First-principles data

crystal, space group, functional, remark, result
Sr2CdO2Br2, C2/m, r2SCAN+D3(BJ), doubtful, hole effective mass m_h* harmonically averaged over directions 2.197 m0
Na2Li2ZrO4, C2/m, r2SCAN, doubtful, hole effective mass m_h* harmonically averaged over directions 1.484 m0
TiSiC2, R3m, r2SCAN+D3(BJ), doubtful, hole effective mass m_h* harmonically averaged over directions 0.780 m0
CaMgTl2I6, Pm, r2SCAN+rVV10, -, hole effective mass m_h* harmonically averaged over directions 0.641 m0; highest zone-center phonon frequency of the computed cell 215.7 cm⁻¹; ΔH_mix relative to CaTlI3 (P21/m) and MgTlI3 (P21/m) 5.816 meV atom⁻¹